* monoclinic HfO₂(010) film with Mo(110) top and bottom electrodes and 5.6 × 10¹⁴ cm⁻² of extra oxygen, model's 2 Mo atoms bonded to six Mo and three O in the electrode in a stack: PBEsol on r2SCAN geometries (remark: atoms' shifts narrowly missed their lab check; one small model of the interface) mean initial-state Mo 3d CLS relative to the average BE in the electrode interior 0.67 eV, minimum Mo 3d initial-state CLS with respect to the average line position in the electrode interior 0.63 eV, highest molybdenum 3d core-level binding-energy shift (initial state) from the average over the interior of the electrode 0.70 eV
* Mo(110)/amorphous Al₂O₃/Mo(110) with an excess of 6.2 O atoms nm⁻², model's 2 Mo atoms bonded to nine Mo and one O in the electrode in a stack: PBEsol on r2SCAN geometries (remark: atoms' shifts narrowly missed their lab check; one small model of the interface; the stack has a lower, rebuilt form) mean initial-state Mo 3d CLS relative to the average BE in the electrode interior -0.01 eV, minimum Mo 3d initial-state CLS with respect to the average line position in the electrode interior -0.07 eV, highest molybdenum 3d core-level binding-energy shift (initial state) from the average over the interior of the electrode 0.06 eV